| formula | system | functional | remark | result |
|---|---|---|---|---|
| F segregated to the coincidence interface between Ir(111) and TiN(001) | 1 solute per 1.02 nm², 16:11 surface unit cell match, twist angle 4.3°, TiN strain 3.6% and 0.3% | r2SCAN meta-GGA | this method missed its lab check; an idealized interface, with no sites tried inside the TiN | change in ideal work of separation per segregant atom, Rice-Wang thermodynamic model, segregant on the TiN fracture surface (negative if embrittling) -3.62 eV; shift in the work of separation per unit interface area due to segregation, for cleavage leaving the solute on TiN -0.57 J/m^2 |
| P substituting for Ni at the NiAl(110)/Ta-terminated WC-type TaN(0001) coincidence interface | 1 solute per 1.51 nm², 13:20 surface unit cell match, twist angle 16.1°, TaN strain 1.5% and -0.6% | DFT (PBEsol) | the same calculation in r2SCAN missed its lab check; an idealized interface, with no sites tried inside the TaN; the conductor would break within itself first | change in ideal work of separation per segregant atom, Rice-Wang thermodynamic model, segregant on the TaN fracture surface (negative if embrittling) -1.43 eV |
| W substituting for Rh at the Σ3 (111)[1-10] symmetric tilt grain boundary in CsCl-type RhAl | one solute atom per 0.61 nm² | r2SCAN meta-GGA | not checked against measurements; the fracture surfaces are metastable | change in Griffith work of interfacial separation per solute atom (Rice-Wang, negative if embrittling), solute at the energetically preferred site on either fracture surface 0.26 eV; change in the Griffith work of interfacial separation due to the solute (most stable site on either fracture surface) 0.07 J/m^2; surface segregation energy from a substitutional site in bulk RhAl, solute at its most stable site on either fracture surface (negative if bound) -0.59 eV |
| θ-CuAl2 with W substituted on Al sites at the (112)[1-10] symmetric tilt grain boundary | area per solute atom of 0.83 nm² | RPBE | not checked against measurements; the fracture surfaces are metastable | change in Griffith work of interfacial separation per solute atom (Rice-Wang, negative if embrittling), solute at the energetically preferred site on either fracture surface 0.12 eV |
| Cu at the Σ7 (0001) twist grain boundary in hcp Ru | one solute atom per 1.33 nm² | RPBE | only its sign in r2SCAN was checked against measurements | change in Griffith work of interfacial separation per solute atom (Rice-Wang, negative if embrittling), solute at the energetically preferred site on either fracture surface -0.32 eV |
| S substituting for Ni at the (111)[1-10] Σ3 symmetric tilt grain boundary in fluorite-type NiSi2 | area per solute atom of 0.88 nm² | r2SCAN meta-GGA | not checked against measurements | change in Griffith work of interfacial separation per solute atom (Rice-Wang, negative if embrittling), solute at the energetically preferred site on either fracture surface -1.22 eV; change in the Griffith work of interfacial separation due to the solute (most stable site on either fracture surface) -0.22 J/m^2; surface segregation energy from a substitutional site in bulk NiSi2, solute at its most stable site on either fracture surface (negative if bound) -3.68 eV |
| interstitial O at the (114)[1-10] symmetric tilt grain boundary in C11b MoSi2 | one solute atom per 0.81 nm² | RPBE | not checked against measurements; the fracture surfaces are metastable | change in Griffith work of interfacial separation per solute atom (Rice-Wang, negative if embrittling), solute at the energetically preferred site on either fracture surface -1.80 eV |
| B solute atom at the [1-10]-axis Σ3 symmetric tilt CSL boundary on the (111) plane of bcc W | area per solute atom of 0.70 nm² | RPBE | only its sign in r2SCAN was checked against measurements | change in Griffith work of interfacial separation per solute atom (Rice-Wang, negative if embrittling), solute at the energetically preferred site on either fracture surface 1.13 eV |